{"formula": "BaO₇Si₂Zn₂", "sg": "Cmcm", "xc": "r2SCAN meta-GGA", "highest phonon frequency ω_max [cm-1]": 1064, "frequency of the uppermost LO branch as q → 0 [cm-1]": 1064, "centroid of the phonon DOS [cm-1]": 420, "first-moment Debye temperature [K]": 806, "largest gap in the phonon spectrum [cm-1]": 162, "zero-point energy [meV/atom]": 78.1}
{"formula": "anatase titania", "sg": "I4₁/amd", "case": "at 300 K", "xc": "r2SCAN meta-GGA", "median speed of heat-carrying phonons along the highest-κ direction [km s⁻¹]": 3.3, "median relaxation time τ of the heat carriers in the direction of maximum thermal conductivity [ps]": 3.7}
{"formula": "yttrium nickel borocarbide", "sg": "I4/mmm", "xc": "r2SCAN meta-GGA", "phonon free energy at 50 K [meV/atom]": 71, "phonon free energy at 100 K [meV/atom]": 70, "phonon free energy at 200 K [meV/atom]": 61, "phonon free energy at 298 K [meV/atom]": 45, "phonon free energy at 600 K [meV/atom]": -40, "phonon free energy at 1000 K [meV/atom]": -207}
{"formula": "Ag₃Al₂InSe₆", "sg": "I-4", "xc": "r2SCAN and r2SCAN+rVV10", "total (electronic + ionic) dielectric constant": 9.2}
{"formula": "spinel Se₄Y₂Zn", "case": "holes", "xc": "r2SCAN+SOC", "remark": "The undoped crystal's own electrons and holes change the coefficient by 10 μV/K or more up to 10¹⁸ per cm³ at 600 K and up to 10¹⁹ at 900 K, and the second set's often at heavier doping and lower temperature too. Those values, of which some even have their sign reversed, hang on the gap, and on giving electrons and holes the same relaxation time. r2SCAN usually makes a gap too narrow. HSE06 gives these bands a gap of 0.91 eV", "thermoelectric power at 900 K and a carrier density of 1e+18 cm⁻³ [μV/K]": -82, "thermoelectric power at 900 K and a carrier density of 1e+19 cm⁻³ [μV/K]": 352, "thermoelectric power at 900 K and a carrier density of 1e+20 cm⁻³ [μV/K]": 261, "thermoelectric power at 900 K and a carrier density of 1e+21 cm⁻³ [μV/K]": 105}
{"formula": "barium iron tantalate", "sg": "Fm-3m", "xc": "r2SCAN+U and HSE06", "total (electronic + ionic) dielectric constant": 47.6}
{"formula": "AsBrHg₃S₄", "sg": "P6₃mc", "xc": "r2SCAN meta-GGA", "remark": "signs depend on the cell's orientation", "r33 [pm/V]": 4.41, "r51 [pm/V]": -2.76, "r13 [pm/V]": 0.54}
{"formula": "molybdic oxide", "sg": "Pnma", "case": "n-type carriers", "xc": "HSE06+SOC", "thermoelectric power at 300 K and a carrier density of 1e+18 cm⁻³ [μV/K]": -605, "thermoelectric power at 300 K and a carrier density of 1e+19 cm⁻³ [μV/K]": -409, "thermoelectric power at 300 K and a carrier density of 1e+20 cm⁻³ [μV/K]": -224, "thermoelectric power at 300 K and a carrier density of 1e+21 cm⁻³ [μV/K]": -58}